DFT results

## thermal ALD recipe for PtSi (pulse order: Pt(CH<sub>3</sub>)<sub>2</sub>(CO)<sub>2</sub>, SiH<sub>4</sub>) on PtSi(011) with Si surface termination (b < a < c cell), doses: 10 Pa for 2 s then 100 Pa for 10 s, with 5 s purges
a mean-field microkinetic model on RPBE//rev-vdW-DF2 (worse than guessing on published processes) results
remark: this model missed its lab check; growth from the precursor alone may be false; the model has no sink for the precursor's carbon, so any that stays limits growth; saturation is unsure, as dense layers rebuild the surface; no growth of PtSi, with solid SiC favoured; that may be false, as this functional puts deposition too far uphill
net Pt growth per cycle (100 °C): 0.00 atoms/nm²
net Si growth per cycle (100 °C): 0.00 atoms/nm²